Relaxed structures from a DFT study of these cases:
- an O vacancy with added 2 F near the interface of HfO2 on Ge(001)
- an O vacancy near the interface of HfO2 on Ge(001)

They can include metastable forms and reference structures, such as a clean host or a free molecule. Learned potentials proposed many of the starting structures, and made any amorphous part.

A periodic cell (Ge88H4Hf37O86), relaxed in r2SCAN:
215
Lattice="11.3521 0 0 0 11.3521 0 -0.0988 -0.4446 27.7928" pbc="T T T"
Ge 11.085 8.716 0.448
Ge 0.3 2.398 0.489
Ge 8.153 5.472 0.491
Ge 5.857 7.894 0.504
Ge 2.632 0.026 0.588
Ge 5.085 3.176 0.633
Ge 3.266 4.939 0.698
Ge 8.774 11.219 0.694
Ge 9.822 6.954 1.666
Ge 7.067 9.717 1.729
Ge 4.187 1.323 1.93
Ge 4.2 6.834 1.949
Ge 1.435 4.01 1.98
Ge 6.925 4.033 1.998
Ge 1.289 9.858 1.959
Ge 10.071 1.323 2.086
Ge 11.272 5.542 3.167
Ge 8.478 8.334 3.248
Ge 5.644 11.159 3.195
Ge 8.473 2.691 3.344
Ge 2.763 8.361 3.252
Ge 5.638 5.52 3.448
Ge 2.764 2.593 3.467
Ge -0.001 11.191 3.526
Ge 7.059 1.196 4.681
Ge 9.896 4.16 4.714
Ge 1.346 6.919 4.654
Ge 4.22 9.771 4.682
Ge 4.203 4.069 4.801
Ge 7.081 6.959 4.77
Ge 9.855 9.727 4.766
Ge 1.404 1.24 4.926
Ge 5.663 2.626 6.137
Ge 2.761 5.526 6.121
Ge 11.313 8.31 6.134
Ge 5.626 8.363 6.14
Ge 8.451 11.179 6.144
Ge 11.299 2.73 6.189
Ge 8.497 5.543 6.189
Ge 2.853 11.149 6.229
Ge 4.179 6.934 7.548
Ge 4.271 1.252 7.617
Ge 9.873 1.263 7.557
Ge 1.385 4.147 7.595
Ge 7.071 4.056 7.561
Ge 9.922 6.944 7.621
Ge 1.38 9.718 7.576
Ge 7.05 9.771 7.558
Ge 5.605 5.481 8.926
Ge 11.302 11.173 8.948
Ge 2.835 2.722 8.976
Ge 8.503 2.669 9.02
Ge -0.015 5.537 9.047
Ge 2.773 8.317 9.028
Ge 8.5 8.414 8.988
Ge 5.664 11.139 9.015
Ge 1.379 1.268 10.295
Ge 7.034 6.95 10.261
Ge 7.1 1.179 10.41
Ge 9.928 4.108 10.439
Ge 4.194 9.768 10.421
Ge 4.227 4.121 10.455
Ge 1.363 6.956 10.522
Ge 9.924 9.804 10.484
Ge 8.454 5.624 11.699
Ge 2.764 -0.1 11.755
Ge 0.025 2.621 11.796
Ge 5.734 2.635 11.757
Ge 5.597 8.22 11.772
Ge 2.829 5.58 11.925
Ge 8.572 -0.125 11.993
Ge -0.031 8.43 11.985
Ge 7.112 4.158 13.07
Ge 6.898 9.763 13.098
Ge 4.188 1.306 13.153
Ge 1.359 4.107 13.226
Ge 9.766 7.004 13.279
Ge 1.409 9.968 13.334
Ge 10.01 1.352 13.432
Ge 4.367 6.862 13.41
Ge 8.995 3.352 14.42
Ge 5.132 4.663 14.415
Ge 10.799 5.069 14.396
Ge 3.031 8.638 14.546
Ge 5.393 11.008 14.513
Ge 2.74 2.622 14.705
Ge 0.278 0.207 14.954
O 6.646 7.697 15.048
Ge 8.41 7.752 15.276
O 4.201 9.928 15.364
O 1.549 1.418 15.541
H 6.184 0.405 15.584
O 1.934 7.931 15.702
H 11.272 5.293 15.821
O 6.224 5.084 15.854
O 8.552 3.163 16.132
O 8.681 9.277 16.087
O 3.421 2.895 16.302
O 8.924 6.447 16.372
O 10.98 -0.252 16.489
O 3.668 5.75 16.606
Hf 5.535 6.938 16.645
Hf 7.387 4.207 17.343
O 4.061 8.12 17.306
O 2.25 10.71 17.406
Hf 2.163 7.058 17.511
O 11.183 8.252 17.532
O 8.234 0.531 17.624
O 4.354 0.832 17.612
O 5.756 3.063 17.618
Hf 2.421 1.419 17.716
Hf 4.168 10.075 17.723
O 6.159 10.509 17.722
O 0.544 5.749 17.789
O 6.751 8.02 17.781
Hf 3.998 4.247 17.89
Hf 8.074 9.747 17.948
Hf 10.067 6.717 18.066
Hf 0.459 10.03 18.133
Hf 6.369 1.207 18.177
O 2.136 3.356 18.291
O 5.832 5.663 18.33
Hf 9.823 1.425 18.6
O 8.46 5.336 18.596
O 0.527 1.049 18.651
O 8.011 2.731 18.918
O 10.491 3.405 18.904
O 1.999 8.446 18.942
O 2.855 5.671 19.031
O 9.893 10.542 18.955
O 8.824 7.999 19.055
Hf 0.809 4.432 19.372
Hf 7.124 6.886 19.482
O 4.153 9.98 19.716
O 2.885 1.15 19.881
O 5.799 0.941 20.038
O 4.296 3.737 20.012
O 7.606 10.275 20.015
O 10.412 5.931 20.073
O 0.859 10.319 20.098
Hf 9.012 4.107 20.305
O 10.012 1.288 20.625
O 6.04 8.146 20.552
Hf 1.073 0.896 20.842
O 1.233 2.947 20.831
Hf 2.509 9.156 20.811
Hf 5.823 10.301 20.918
Hf 3.395 5.416 20.996
O 7.695 5.521 20.981
Hf 9.36 10.424 21.037
Hf 4.418 2.043 21.051
O 1.251 5.484 21.139
O 3.357 7.37 21.321
O 10.379 3.905 21.847
O 5.207 5.713 21.788
O 8.01 3.093 21.885
Hf 10.979 6.699 21.926
O 9.466 8.57 21.873
O 0.881 8.282 22.084
O 2.006 10.845 22.146
O 4.165 9.543 22.176
O 10.827 -0.269 22.359
O 8.213 0.231 22.372
O 5.366 0.396 22.435
Hf 5.164 7.713 22.39
O 3.125 1.747 22.558
Hf 6.761 4.586 22.588
Hf 9.545 1.886 22.714
O 5.309 3.161 22.684
Hf 0.932 3.864 22.654
O 2.954 4.4 22.694
O 6.736 9.334 22.702
O 0.292 1.969 23.302
O 9.451 6.386 23.262
O 6.797 6.793 23.329
Hf 0.58 9.801 23.439
Hf 3.595 -0.117 23.471
O 0.519 5.693 23.561
Hf 8.352 8.175 23.623
Hf 6.758 -0.179 23.941
Hf 3.807 3.255 24.103
O 4.602 7.461 24.327
O 9.446 3.33 24.381
O 10.328 8.948 24.435
O 2.42 9.77 24.352
O 7.27 4.663 24.544
O 9.364 0.862 24.593
O 1.701 3.627 24.723
O 5.001 10.436 24.753
O 7.972 9.83 24.917
O 3.014 1.372 25
O 6.826 1.583 24.973
Hf 9.266 5.352 24.998
O 0.306 -0.241 25.129
O 4.712 4.719 25.095
Hf 1.021 1.664 25.224
Hf 6.044 6.268 25.271
Hf 1.332 5.646 25.496
O 8.118 6.989 25.455
Hf 3.621 8.759 25.608
Hf 9.752 10.507 25.602
O 2.159 7.408 25.735
Hf 8.463 2.253 25.787
O 10.864 5.674 26.16
O 10.95 2.291 26.644
O 5.215 7.776 26.669
O 8.535 4.085 26.864
H 0.334 7.93 26.937
O 8.575 0.447 27.021
H 5.436 2.32 27.017
O 2.351 4.835 27.015
O 3.294 9.887 27.241
O 1.484 0.852 27.56
O 6.687 6.016 27.589
O 9.872 9.642 27.594

A periodic cell (FGe88H4Hf37O86, charge -1), relaxed in r2SCAN:
216
Lattice="11.3521 0 0 0 11.3521 0 -0.0988 -0.4446 27.7928" pbc="T T T"
Ge 11.038 8.84 0.354
Ge 2.73 0.052 0.53
Ge 0.393 2.471 0.482
Ge 8.224 5.524 0.547
Ge 5.912 7.955 0.516
Ge 8.72 0.05 0.627
Ge 3.388 4.975 0.592
Ge 5.191 3.22 0.681
Ge 9.864 7.053 1.655
Ge 7.102 9.82 1.713
Ge 4.232 1.369 1.926
Ge 1.513 4.123 1.909
Ge 4.223 6.884 1.908
Ge 1.326 9.899 1.865
Ge 10.091 1.423 2.036
Ge 6.972 4.131 2.068
Ge 11.327 5.626 3.136
Ge 2.781 8.414 3.208
Ge 8.509 8.43 3.229
Ge 5.681 11.223 3.207
Ge 2.805 2.69 3.425
Ge 8.524 2.765 3.362
Ge 0.028 11.254 3.438
Ge 5.64 5.608 3.466
Ge 7.098 1.266 4.692
Ge 9.944 4.245 4.705
Ge 1.384 6.986 4.65
Ge 4.235 9.834 4.662
Ge 9.899 9.81 4.738
Ge 4.228 4.134 4.804
Ge 7.1 7.065 4.755
Ge 1.419 1.316 4.862
Ge 5.69 2.7 6.139
Ge 2.788 5.585 6.129
Ge -0.015 8.386 6.117
Ge 5.649 8.455 6.148
Ge 8.491 11.239 6.148
Ge 11.325 2.789 6.174
Ge 8.517 5.636 6.156
Ge 2.865 11.229 6.187
Ge 7.092 4.16 7.54
Ge 4.208 7.008 7.545
Ge 4.288 1.313 7.6
Ge 9.893 1.334 7.565
Ge 1.41 4.195 7.595
Ge 9.937 7.017 7.605
Ge 1.399 9.798 7.553
Ge 7.081 9.854 7.588
Ge 5.634 5.572 8.943
Ge -0.024 -0.116 8.952
Ge 5.69 -0.101 9.029
Ge 2.85 2.76 8.985
Ge 8.504 2.774 8.993
Ge -0.007 5.593 9.02
Ge 2.789 8.393 8.999
Ge 8.523 8.462 9.012
Ge 1.4 1.31 10.335
Ge 7.062 7.004 10.332
Ge 7.107 1.348 10.421
Ge 4.235 4.195 10.446
Ge 9.959 4.155 10.43
Ge 4.222 9.816 10.381
Ge 1.36 7.021 10.478
Ge 9.946 9.872 10.487
Ge 8.525 5.653 11.744
Ge 2.798 -0.092 11.753
Ge 0.026 2.67 11.822
Ge 5.675 2.746 11.831
Ge 5.621 8.366 11.765
Ge 8.572 0.015 11.886
Ge 2.736 5.561 11.881
Ge -0.005 8.454 11.978
Ge 7.277 4.084 13.135
Ge 7.045 9.894 13.075
Ge 4.153 1.351 13.18
Ge 4.185 6.963 13.249
Ge 1.32 4.129 13.314
Ge 1.482 9.918 13.343
Ge 10.038 1.335 13.428
Ge 9.888 6.979 13.351
Ge 5.888 5.621 14.315
Ge 5.503 -0.191 14.45
Ge 8.177 8.33 14.538
Ge 9.108 3.286 14.615
Ge 10.811 5.083 14.556
Ge 3.179 8.728 14.645
Ge 2.618 2.538 14.698
O 6.736 7.215 14.704
Ge 0.267 0.076 14.911
O 4.379 9.992 15.248
O 1.469 1.341 15.53
H 6.314 0.49 15.564
O 5.847 5.179 16.026
H 11.256 5.344 15.985
O 3.522 2.862 16.131
O 2.556 8.451 16.227
O 7.997 8.778 16.24
O 8.68 3.012 16.314
O 10.876 10.787 16.336
O 2.994 5.633 16.404
O 8.432 5.924 16.672
Hf 6.533 7.109 16.874
O 0.015 7.908 17.022
O 4.897 8.03 17.217
O 4.285 0.563 17.371
O 8.088 0.514 17.48
O 5.743 3.017 17.524
Hf 7.448 4.171 17.476
Hf 1.815 6.908 17.46
O 2.068 10.646 17.538
Hf 3.942 4.382 17.598
Hf 4.024 9.809 17.602
Hf 2.387 1.302 17.762
O 0.228 5.647 17.935
Hf 6.19 1.081 17.976
Hf 0.238 9.714 18.05
O 6.102 10.285 17.978
O 2.149 3.331 18.123
Hf 8.148 9.824 18.113
Hf 9.789 6.708 18.182
O 5.778 5.613 18.378
Hf 9.723 1.549 18.498
O 7.542 7.704 18.534
O 0.461 1.219 18.578
O 9.819 8.617 18.779
O 9.843 10.892 18.846
O 2.737 5.658 18.946
O 1.883 8.349 18.904
O 7.986 2.688 18.985
O 10.405 3.486 18.969
O 8.268 5.245 18.974
Hf 0.852 4.269 19.323
O 4.011 9.888 19.626
O 2.841 1.1 19.793
O 5.726 0.914 19.869
O 4.201 3.741 19.902
Hf 6.718 6.433 19.956
O 0.631 10.256 20.045
O 7.688 10.188 20.067
O 10.174 6.177 20.168
Hf 8.963 3.978 20.47
O 10.054 1.37 20.593
O 5.933 8.149 20.57
Hf 0.96 0.864 20.734
Hf 5.761 10.241 20.738
O 1.255 2.895 20.837
Hf 2.42 9.139 20.772
Hf 4.398 2.041 20.921
Hf 3.361 5.425 20.893
Hf 9.509 10.459 20.947
O 1.169 5.469 21.086
O 7.748 5.374 21.335
O 3.313 7.37 21.32
O 5.299 5.785 21.521
O 9.5 8.651 21.847
O 10.396 3.829 21.857
Hf 10.94 6.797 21.89
O 8.009 2.996 22.108
O 0.859 8.359 22.096
O 4.128 9.553 22.13
O 1.996 10.859 22.061
O 5.392 0.369 22.243
O 8.328 0.184 22.285
O 10.877 -0.135 22.351
O 3.219 1.755 22.546
O 5.29 3.151 22.476
Hf 5.098 7.763 22.45
O 2.965 4.436 22.598
Hf 9.658 1.845 22.713
Hf 0.936 3.907 22.657
O 6.694 9.319 22.667
Hf 6.708 4.494 22.837
O 9.401 6.524 23.165
O 0.376 2.013 23.328
O 6.776 6.766 23.347
Hf 3.663 -0.128 23.437
Hf 0.613 9.892 23.453
Hf 8.34 8.282 23.565
O 0.229 5.584 23.652
Hf 6.808 -0.038 23.792
Hf 3.846 3.238 23.978
F 2.242 7.101 24.194
O 9.695 3.414 24.416
O 4.707 7.568 24.428
O 10.323 9.076 24.407
O 2.43 9.79 24.412
O 9.214 0.989 24.571
O 5.085 4.76 24.591
O 5.114 10.665 24.649
O 6.718 1.809 24.737
O 1.797 3.716 24.652
O 7.574 4.602 24.733
Hf 9.6 5.449 24.843
O 7.957 9.933 24.847
O 3.074 1.442 24.978
O 0.265 -0.113 25.116
Hf 1.104 1.756 25.222
Hf 6.235 6.372 25.3
O 8.233 7.052 25.389
Hf 1.509 5.748 25.518
Hf 8.308 2.572 25.605
Hf 9.689 10.656 25.562
Hf 3.435 8.553 25.709
O 11.041 5.76 26.217
O 2.248 7.317 26.632
O 11.148 2.451 26.656
O 2.777 4.649 26.741
O 5.265 7.809 26.687
H 0.102 8.052 26.774
O 8.485 0.598 26.958
H 5.566 2.39 27.062
O 8.643 4.007 27.069
O 3.433 9.994 27.151
O 1.555 0.881 27.581
O 6.784 6.087 27.601
O 9.817 9.796 27.573

A periodic cell (FGe88H4Hf37O86, charge -1), relaxed in r2SCAN:
216
Lattice="11.3521 0 0 0 11.3521 0 -0.0988 -0.4446 27.7928" pbc="T T T"
Ge 11.113 8.849 0.394
Ge 0.439 2.476 0.487
Ge 8.259 5.534 0.537
Ge 8.776 0.023 0.632
Ge 2.747 0.075 0.645
Ge 3.369 5.036 0.635
Ge 5.915 7.928 0.568
Ge 5.181 3.258 0.664
Ge 9.895 7.066 1.665
Ge 7.126 9.816 1.713
Ge 1.53 4.121 1.944
Ge 4.27 1.414 1.969
Ge 10.128 1.42 2.038
Ge 7.003 4.121 2.046
Ge 4.257 6.881 1.998
Ge 1.346 9.914 1.953
Ge -0.005 5.633 3.153
Ge 8.535 8.44 3.238
Ge 5.719 11.237 3.216
Ge 2.81 8.423 3.269
Ge 8.547 2.756 3.357
Ge 2.834 2.712 3.465
Ge 5.693 5.587 3.495
Ge 0.043 11.277 3.489
Ge 7.126 1.271 4.708
Ge 9.957 4.247 4.708
Ge 1.4 6.987 4.679
Ge 4.269 9.856 4.685
Ge 4.261 4.142 4.838
Ge 7.134 7.07 4.769
Ge 9.912 9.817 4.761
Ge 1.446 1.333 4.893
Ge 2.814 5.596 6.15
Ge 0 8.391 6.135
Ge 5.715 2.699 6.159
Ge -0.01 2.803 6.189
Ge 8.541 5.637 6.169
Ge 5.676 8.461 6.159
Ge 2.889 11.238 6.21
Ge 8.51 11.245 6.168
Ge 4.309 1.319 7.618
Ge 9.911 1.344 7.578
Ge 1.429 4.205 7.607
Ge 7.112 4.167 7.553
Ge 4.229 7.021 7.558
Ge 9.954 7.021 7.617
Ge 1.417 9.805 7.564
Ge 7.1 9.858 7.602
Ge -0.009 -0.11 8.961
Ge 5.706 -0.098 9.039
Ge 2.865 2.766 8.992
Ge 8.52 2.781 9.005
Ge 0.01 5.601 9.028
Ge 5.651 5.578 8.951
Ge 2.804 8.4 9.009
Ge 8.537 8.464 9.021
Ge 1.413 1.319 10.338
Ge 7.077 7.008 10.34
Ge 7.12 1.353 10.426
Ge 9.973 4.167 10.435
Ge 4.238 9.822 10.386
Ge 4.247 4.203 10.45
Ge 1.37 7.029 10.482
Ge 9.956 9.876 10.492
Ge 2.812 -0.086 11.747
Ge 0.035 2.679 11.819
Ge 5.688 2.751 11.83
Ge 8.539 5.662 11.753
Ge 5.632 8.371 11.768
Ge 8.576 0.016 11.889
Ge 2.744 5.568 11.88
Ge 0 8.455 11.981
Ge 7.286 4.089 13.134
Ge 7.048 9.899 13.082
Ge 4.163 1.357 13.173
Ge 4.192 6.968 13.242
Ge 1.321 4.142 13.309
Ge 1.492 9.923 13.323
Ge 10.041 1.345 13.414
Ge 9.892 6.989 13.369
Ge 5.889 5.625 14.304
Ge 5.499 -0.188 14.452
Ge 9.109 3.284 14.618
Ge 10.811 5.083 14.559
Ge 8.174 8.339 14.556
Ge 3.177 8.728 14.629
Ge 2.618 2.546 14.673
O 6.738 7.214 14.704
Ge 0.265 0.077 14.874
O 4.364 9.997 15.238
O 1.465 1.344 15.494
H 6.311 0.474 15.575
O 5.819 5.172 16.007
H 11.251 5.326 15.993
O 3.525 2.854 16.109
O 2.52 8.446 16.195
O 8.673 3.002 16.312
O 7.97 8.796 16.253
O 10.856 10.778 16.281
O 2.959 5.638 16.351
O 8.409 5.921 16.666
Hf 6.513 7.098 16.875
O 11.287 7.903 16.991
O 4.892 8.064 17.177
O 4.279 0.545 17.339
Hf 1.761 6.893 17.409
O 8.028 0.499 17.473
O 5.722 3.016 17.52
Hf 7.43 4.165 17.472
O 2.036 10.652 17.5
Hf 3.91 4.392 17.567
Hf 3.98 9.814 17.594
Hf 2.366 1.305 17.705
O 0.174 5.638 17.894
Hf 6.159 1.091 18.001
Hf 0.193 9.708 18.004
O 2.097 3.323 18.053
Hf 8.111 9.815 18.142
O 6.066 10.274 18.141
Hf 9.755 6.711 18.188
O 5.777 5.62 18.348
O 0.434 1.186 18.536
Hf 9.683 1.544 18.48
O 7.528 7.7 18.53
O 1.818 8.388 18.802
O 9.802 8.611 18.831
O 9.81 10.885 18.794
O 10.39 3.467 18.945
O 2.666 5.642 18.879
O 7.964 2.684 18.974
O 8.257 5.236 18.97
Hf 0.841 4.273 19.281
O 3.959 9.954 19.607
O 2.815 1.128 19.724
O 4.141 3.793 19.801
O 5.685 0.967 19.893
Hf 6.716 6.407 19.962
O 0.52 10.215 20.035
O 7.714 10.205 20.117
O 10.186 6.137 20.166
Hf 8.994 3.983 20.465
O 10.027 1.342 20.573
O 5.999 8.132 20.625
Hf 0.946 0.848 20.653
Hf 2.393 9.109 20.678
Hf 5.744 10.189 20.683
O 1.173 2.862 20.783
O 3.467 7.442 20.77
Hf 4.345 2.126 20.853
Hf 3.323 5.48 20.865
Hf 9.564 10.401 20.924
O 1.186 5.46 21.036
O 7.797 5.383 21.34
O 5.324 5.707 21.433
O 10.411 3.866 21.873
Hf 10.947 6.781 21.903
O 9.541 8.589 21.872
O 1.999 10.832 21.974
O 8.042 2.983 22.089
O 0.937 8.305 22.108
O 4.108 9.46 22.101
O 5.439 0.249 22.248
O 10.903 -0.131 22.337
O 8.374 0.135 22.358
O 5.349 3.086 22.443
O 2.991 4.127 22.361
Hf 4.999 7.635 22.422
O 3.238 1.657 22.465
Hf 0.965 3.897 22.609
Hf 9.664 1.822 22.711
O 6.744 9.263 22.724
Hf 6.726 4.479 22.806
F 3.313 6.515 22.98
Hf 3.658 -0.165 23.294
O 9.49 6.464 23.293
O 6.754 6.661 23.331
O 0.374 2.038 23.35
Hf 0.631 9.879 23.424
O 0.529 5.703 23.532
Hf 8.331 8.227 23.591
Hf 6.814 -0.174 23.758
Hf 3.859 3.183 23.904
O 2.444 9.867 24.341
O 9.66 3.436 24.425
O 10.345 9.077 24.397
O 4.921 7.751 24.464
O 9.3 1.004 24.606
O 1.888 3.731 24.621
O 4.987 4.75 24.589
O 6.746 1.676 24.739
O 5.01 10.519 24.688
O 7.48 4.524 24.751
O 3.103 1.427 24.916
O 7.984 9.887 24.896
Hf 9.474 5.415 24.997
O 0.31 -0.123 25.111
Hf 1.138 1.744 25.195
Hf 6.154 6.339 25.304
Hf 1.521 5.772 25.377
O 8.15 7.013 25.432
Hf 8.291 2.519 25.593
Hf 3.751 8.935 25.608
Hf 9.734 10.643 25.556
O 2.283 7.54 25.684
O 11.079 5.79 26.147
O 11.234 2.475 26.658
O 5.188 7.738 26.769
O 2.677 4.955 26.858
H 0.351 8.055 26.878
O 8.53 0.588 26.977
H 5.553 2.401 27.049
O 8.709 4.118 26.98
O 3.482 9.981 27.316
O 1.59 0.862 27.624
O 6.778 6.068 27.647
O 9.892 9.775 27.567

A periodic cell (FGe88H4Hf37O86, charge -1), relaxed in r2SCAN:
216
Lattice="11.3521 0 0 0 11.3521 0 -0.0988 -0.4446 27.7928" pbc="T T T"
Ge 11.097 8.844 0.365
Ge 0.439 2.481 0.484
Ge 8.259 5.513 0.542
Ge 5.971 7.952 0.529
Ge 8.769 0.027 0.634
Ge 2.763 0.093 0.637
Ge 3.399 5.032 0.597
Ge 5.197 3.251 0.675
Ge 9.896 7.061 1.652
Ge 7.141 9.824 1.73
Ge 1.542 4.141 1.914
Ge 4.271 6.905 1.937
Ge 1.347 9.91 1.914
Ge 4.269 1.423 1.982
Ge 10.126 1.428 2.031
Ge 6.995 4.136 2.066
Ge 0.001 5.638 3.14
Ge 2.817 8.428 3.236
Ge 8.546 8.435 3.239
Ge 5.718 11.24 3.22
Ge 8.549 2.764 3.357
Ge 2.833 2.735 3.458
Ge 5.678 5.614 3.481
Ge 0.052 11.277 3.464
Ge 7.131 1.275 4.706
Ge 9.966 4.251 4.702
Ge 1.411 6.993 4.661
Ge 4.267 9.853 4.675
Ge 4.259 4.161 4.833
Ge 7.133 7.076 4.765
Ge 9.925 9.82 4.751
Ge 1.446 1.339 4.876
Ge 5.717 2.708 6.148
Ge 2.811 5.603 6.149
Ge 0.011 8.394 6.124
Ge -0.009 2.801 6.183
Ge 8.542 5.639 6.161
Ge 5.675 8.463 6.155
Ge 2.889 11.243 6.196
Ge 8.516 11.244 6.161
Ge 7.116 4.168 7.548
Ge 4.311 1.321 7.607
Ge 9.915 1.342 7.574
Ge 1.43 4.203 7.603
Ge 4.23 7.023 7.557
Ge 9.959 7.023 7.607
Ge 1.421 9.807 7.558
Ge 7.103 9.859 7.596
Ge 5.652 5.577 8.947
Ge -0.006 -0.113 8.957
Ge 5.707 -0.098 9.032
Ge 2.867 2.763 8.989
Ge 8.521 2.778 9.001
Ge 0.009 5.598 9.023
Ge 2.806 8.402 9.007
Ge 8.541 8.461 9.016
Ge 1.418 1.312 10.337
Ge 7.079 7.004 10.337
Ge 7.121 1.349 10.422
Ge 4.251 4.198 10.448
Ge 9.976 4.16 10.432
Ge 4.239 9.822 10.385
Ge 1.372 7.024 10.478
Ge 9.96 9.871 10.489
Ge 8.54 5.653 11.749
Ge 2.811 -0.093 11.755
Ge 0.038 2.67 11.817
Ge 5.688 2.744 11.83
Ge 5.633 8.366 11.766
Ge 8.578 0.01 11.885
Ge 2.745 5.561 11.878
Ge 0.003 8.449 11.978
Ge 7.292 4.076 13.134
Ge 7.051 9.893 13.08
Ge 4.165 1.351 13.178
Ge 4.193 6.961 13.242
Ge 1.326 4.13 13.309
Ge 1.491 9.909 13.333
Ge 10.046 1.332 13.415
Ge 9.896 6.979 13.361
Ge 5.892 5.612 14.298
Ge 5.503 -0.197 14.452
Ge 8.176 8.326 14.546
Ge 9.12 3.272 14.617
Ge 10.817 5.076 14.556
Ge 3.18 8.716 14.641
Ge 2.613 2.528 14.683
O 6.74 7.202 14.697
Ge 0.263 0.06 14.888
O 4.37 9.989 15.241
O 1.464 1.325 15.507
H 6.313 0.467 15.576
O 5.83 5.162 16.006
H 11.26 5.325 15.987
O 3.503 2.835 16.131
O 2.542 8.44 16.219
O 7.972 8.769 16.248
O 8.692 2.982 16.316
O 10.862 10.773 16.307
O 2.966 5.62 16.374
O 8.415 5.9 16.659
Hf 6.518 7.085 16.866
O -0.023 7.895 16.995
O 4.899 8.041 17.184
O 4.276 0.54 17.354
Hf 1.779 6.889 17.43
O 8.045 0.477 17.457
O 5.731 2.998 17.493
Hf 7.436 4.147 17.454
O 2.045 10.631 17.53
Hf 3.918 4.366 17.574
Hf 3.997 9.801 17.596
Hf 2.367 1.293 17.725
O 0.193 5.629 17.908
Hf 6.173 1.074 17.984
Hf 0.206 9.695 18.027
O 2.101 3.318 18.093
Hf 8.12 9.796 18.128
O 6.071 10.264 18.088
Hf 9.759 6.687 18.177
O 5.757 5.602 18.354
O 0.437 1.182 18.55
Hf 9.69 1.524 18.462
O 7.529 7.672 18.532
O 9.799 8.593 18.784
O 9.816 10.869 18.803
O 10.371 3.456 18.938
O 2.703 5.645 18.907
O 1.831 8.331 18.881
O 7.95 2.647 18.963
O 8.245 5.207 18.964
Hf 0.809 4.252 19.302
O 3.962 9.871 19.613
O 2.819 1.097 19.748
O 4.189 3.743 19.806
O 5.693 0.921 19.876
Hf 6.698 6.393 19.948
O 0.547 10.211 20.048
O 7.697 10.18 20.093
O 10.162 6.143 20.152
Hf 8.945 3.93 20.463
O 10.012 1.337 20.561
O 5.936 8.121 20.57
Hf 0.944 0.849 20.677
Hf 2.383 9.102 20.748
Hf 5.741 10.205 20.692
O 1.192 2.862 20.797
Hf 3.331 5.41 20.844
Hf 4.368 2.073 20.873
Hf 9.533 10.438 20.927
O 1.16 5.454 21.064
O 3.316 7.358 21.227
O 7.73 5.329 21.318
O 5.271 5.747 21.496
O 10.389 3.794 21.832
O 9.526 8.635 21.84
Hf 10.914 6.797 21.878
O 1.987 10.833 22.005
O 8.017 2.959 22.116
O 0.883 8.324 22.146
O 4.117 9.513 22.093
O 5.416 0.3 22.245
O 10.885 -0.116 22.339
O 8.341 0.136 22.333
O 5.325 3.093 22.43
O 2.98 4.185 22.381
Hf 5.066 7.709 22.433
O 3.226 1.678 22.487
Hf 0.936 3.912 22.631
Hf 9.671 1.822 22.712
O 6.689 9.271 22.677
Hf 6.704 4.463 22.837
O 9.374 6.513 23.144
Hf 3.65 -0.154 23.334
O 0.388 2.025 23.329
O 6.76 6.71 23.321
Hf 0.607 9.902 23.45
O 0.194 5.586 23.6
Hf 8.33 8.266 23.56
Hf 6.802 -0.099 23.773
F 2.634 6.344 23.755
Hf 3.849 3.2 23.913
O 9.715 3.417 24.411
O 4.779 7.642 24.434
O 10.317 9.088 24.391
O 2.441 9.823 24.358
O 5.088 4.733 24.523
O 9.242 1.007 24.589
O 1.866 3.726 24.607
O 6.712 1.735 24.733
O 7.572 4.559 24.741
O 5.03 10.527 24.669
Hf 9.644 5.449 24.831
O 3.1 1.431 24.93
O 7.951 9.919 24.863
O 0.28 -0.105 25.114
Hf 1.133 1.767 25.196
Hf 6.231 6.36 25.281
Hf 1.62 5.851 25.395
O 8.214 7.04 25.364
Hf 8.291 2.592 25.572
Hf 9.694 10.662 25.559
Hf 3.732 8.906 25.662
O 11.102 5.845 26.126
O 2.288 7.602 26.081
O 11.233 2.482 26.657
O 5.342 7.836 26.704
O 2.796 4.891 26.771
H 0.317 8.06 26.843
O 8.508 0.569 26.969
H 5.57 2.389 27.063
O 8.676 3.985 27.071
O 3.576 10.069 27.307
O 1.595 0.873 27.617
O 6.809 6.067 27.607
O 9.869 9.775 27.564
